{"compound": "orthorhombic Zn4NiZr", "space_group": "Pmma", "method": "r2SCAN meta-GGA", "unscreened Drude plasma energy [eV]": 3.73, "minimum Drude plasma frequency over polarization directions [eV]": 2.98, "lowest plasmon energy [eV]": 14.17, "Q_LSP (−ε′/ε″) at 633 nm": 0.03, "solar absorptance at zero transmittance [%]": 42, "visible transmittance T_vis at a film thickness of 10 nm [%]": 23}
{"compound": "tetragonal AuRhLaGe2", "space_group": "P4/nmm", "method": "r2SCAN meta-GGA", "intensity reflection coefficient at 450 nm [%]": 43, "intensity reflection coefficient at 550 nm [%]": 45, "intensity reflection coefficient at 633 nm [%]": 50, "intensity reflection coefficient at 650 nm [%]": 52}